We ran r²SCAN+rVV10 on the reaction O-H* + hexyne → O-(hexyne·H)* (hexyne = 3-hexyne) on a-TiO2 with a surface OH coverage of 4.1 per nm² (1.46 nm² cell) (remark: one patch of a glass that a learned potential made; the saddle may be that of another motion) and found that its partial charge of the reacting H atom at the transition state from Bader analysis is 0.30 e.

When a C vacancy near the SiO2/4H-SiC interface, with SiO2 on both polar faces (0.6 Å into the 4H-SiC from interface 2, the C face, (000-1), of 4H-SiC against SiO2, at a site bonded to 4 Si) is calculated with HSE (remark: one site in one model; this method missed its lab check), the thermodynamic transition level ε(0/-1) relative to the 4H-SiC valence band maximum is 2.95 eV, the depth of the 0/-1 charge transition level below the conduction band edge of 4H-SiC is 0.18 eV, the thermodynamic transition level ε(0/-1) relative to the valence band maximum of amorphous SiO2 is 5.31 eV and the energy from the 0/-1 transition level up to the amorphous SiO2 CBM is 2.17 eV.

When the step running along the [1-10] direction on the (110) facet of AlRu in Pm-3m, #221 (unreconstructed, one layer high, from the vicinal (3 3 -1) surface with terraces 8.9 Å wide, second lowest-energy edge termination in PBEsol at midway chemical potentials, whose least coordinated atom is Ru with 7 neighbours, with 0.5 fewer Al atoms per period than the crystal and its terraces would have) is calculated with GGA-PBEsol, the step relaxation energy per period (unrelaxed minus relaxed) is 297 meV, the total coordination deficit per step period relative to the terraces (r_cut = 3.09 Å) is 4, the periodicity L along the step direction is 4.21 angstrom and the h_step is 2.11 angstrom.

We ran PBEsol on r²SCAN+rVV10 geometries on a shorted capacitor of polar (Pca21) Hf0.5Zr0.5O2 (001) between W(110) electrodes (8 cation planes thick, ordered alloy, bcc W strained to fit the film, abrupt single-domain model, polarization counted from cubic fluorite, with 1/2 O removed for each outermost cation at its top interface) (remark: not checked against measurements) and found that its ΔΦBn (mean of top and bottom interfaces, up minus down polarization) is -0.42 eV and its energy asymmetry between the polar states, E(Pup) − E(P_down) is 0.19 J m-2.

When the loss of O⁻ from Ru(O)H on gas-phase electron attachment to leave neutral RuH is calculated with CCSD(T)//ωB97X-D3(BJ) (remark: not checked against measurements; some of this molecule's thresholds have a large triples correction), the reaction threshold energy from thermochemistry at 0 K is 3.59 eV.

When TiN(100) + 5.6 F/nm² (adsorbed on the bare surface) (0.71 nm² cell) is calculated with r²SCAN+rVV10, the Φ is 5.77 eV and the work function shift with respect to the unmodified surface is 2.97 eV.

When a C atom (bonded to H and 2 C) of intact adsorbed RuCp2 on clean W(110) (coverage 0.88 per nm²) is calculated with r²SCAN on r²SCAN+rVV10 geometries (remark: partly dissociated, with a bond stretched by over 18%), the Bader atomic charge q(C) in the electronic ground state is -0.19 e, the atoms-in-molecules (AIM) charge on C with the core vacancy present and its charge counted is -1.21 e and the extra electrons in the adsorbate's Bader volumes with the core hole relative to the ground state (overestimate of charge transfer) is 0.83.

We ran r²SCAN+rVV10 on the reaction Si-O + H2 → Si-H + H-O of one molecule with one Si-O bond in amorphous organosilica (SiCOH) with a quarter of its siloxane linkages replaced by Si-CH2-Si (represented by Si32C16O48H32) (at one 1.62 Å bond picked for a low product, with the attacked Si bonded to 4 O, and the leaving O to 2 Si at an angle of 162° to the bond, at the transition state) (remark: the glass is a bond-switching model) and found that its magnitude of the imaginary frequency with all other glass atoms fixed is 948 cm⁻¹, its internuclear distance r between the attacked silicon and the leaving oxygen is 1.88 angstrom, its Si–H distance (attacked atom to the molecule's attacking atom) is 1.68 angstrom, its distance between the molecule's attacking and transferred hydrogen atoms is 1.14 angstrom and its leaving O–transferred H separation is 1.12 angstrom.

When a free-standing HfO2 slab (parent phase: polar orthorhombic Pca21, orientation: (111), cation layers: 5) (polar axis c, at -1.5% biaxial strain, with 1 × (OH⁻ added on the positive face and H⁺ added on the negative face) per 44 Å² cell) is calculated with PBEsol on r²SCAN+rVV10 geometries (remark: not checked against measurements), the E_surf (mean of both faces, relative to the equally strained crystal and free H2O at 0 K) is 0.90 J m-2, the energy relative to the bulk monoclinic (P21/c) phase without strain and free H2O at 0 K is 325.9 meV per cation, the bulk energy difference ΔE (equally strained parent crystal minus unstrained monoclinic P21/c) is 80.0 meV per cation and the reaction energy relative to the bare film per pair of charges added to the surfaces, with uptake of H2O (negative if favorable) is -2.505 eV.

When He at a vacancy trap on the Al sublattice of ScAl3 in Pm-3m, #221 (He next to 8 Al and 4 Sc) is calculated with r²SCAN, the QTAIM atomic charge q(He) is -0.12 e and the V_Bader(He) is 6.6 Å^3.

We ran transition-state theory on r²SCAN+rVV10 on one CH4 molecule in OSG (SiCOH) with two methyl groups per three Si atoms (modeled as Si27C18O45H54) (remark: not checked against measurements; the glass is a bond-switching model; uncertain by an order of magnitude or more; a real film may be far more permeable; in some cells the gas only turns or shifts at the saddle, or one of the path's saddles is unconfirmed, so the barrier may be too low, or a lower path may be missing, or the top is approximate, as no saddle converged, or what the saddle joins is unconfirmed, or the barrier is only a lower bound for its path) and found that its log10 P (P in mol m⁻¹ s⁻¹ Pa⁻¹, dilute gas, 25 °C, median of 5 cells) is -17.7, its log10 P (P in mol m⁻¹ s⁻¹ Pa⁻¹, dilute gas, 200 °C, median of 5 cells) is -16.4 and its log10 P (P in mol m⁻¹ s⁻¹ Pa⁻¹, dilute gas, 400 °C, median of 5 cells) is -15.7.

When the abstraction ZnCl2(g) + CH3(g) → ZnCl(g) + CH3Cl(g) is calculated with transition-state theory with Eckart tunneling on r²SCAN-D4//ωB97X-D3(BJ), the common logarithm of the high-pressure limiting rate coefficient in cm³ molecule⁻¹ s⁻¹ at 100 °C is -23.4, the common logarithm of the high-pressure limiting rate coefficient in cm³ molecule⁻¹ s⁻¹ at 200 °C is -20.8, the common logarithm of the high-pressure limiting rate coefficient in cm³ molecule⁻¹ s⁻¹ at 300 °C is -19.2 and the common logarithm of the high-pressure limiting rate coefficient in cm³ molecule⁻¹ s⁻¹ at 400 °C is -18.0.